Computed values

With rev-vdW-DF2, we obtain for a substitutional antimony impurity at the silicon site (SbSi) (next to 6 Ni and 3 Pd) in trigonal PdNiSi (P31m, #157) (on 1 of 9 sublattice sites) (remark: doubtful: it includes the strain energy of another functional's geometry) a substitution energy E_sub of 2.4 eV.
With PBE+D3(BJ), we obtain for a 2D sheet of trigonal Sn3GeSe8 (P-3m1, #164) (2L) (remark: doubtful: the gap is so narrow that the bands may be inverted) a CBM effective mass of 0.33 mₑ.
With r2SCAN, we obtain for the (111) surface of cubic CuRu3 (Pm-3m, #221) (6.5 Å thick film) (remark: doubtful: it includes the strain energy of another functional's geometry) a surface energy σ of 2.0 J m⁻².
With PBE, we obtain for a neutral oxygen interstitial (O_i) in tetragonal Pt5Rh3 (I4/mmm, #139) (32-atom cell, Pt-rich growth conditions) (remark: doubtful: it includes the strain energy of another functional's geometry) a defect formation energy of 2.4 eV.
Calculations on a 2D sheet of monoclinic BiIn2SbTe6 (Cm, #8) (layer number N = 1) with PBE+D3(BJ) (remark: doubtful) yield an ionization energy of 5.1 eV.
With PBE, we obtain for a substitutional silicon impurity at the antimony site (SiSb) in trigonal Ga2PSb (P3m1, #156) (on 1 of 9 sublattice sites) a length of lattice vector a of 4.090 angstrom, a c lattice constant of 6.832 angstrom, an average distance from the dopant site to its 4 nearest neighbors of 2.403 angstrom and a per-atom volume change ΔV/V0 of -2.040 %.
With PBEsol, we obtain for cubic CsPbCl3 (Pm-3m, #221) a CBM effective mass of 0.25 mₑ.
Calculations on monoclinic AuCrO2 (C2/m, #12) with r²SCAN+rVV10 yield a highest spin moment of any atom of 2.319 μ_B.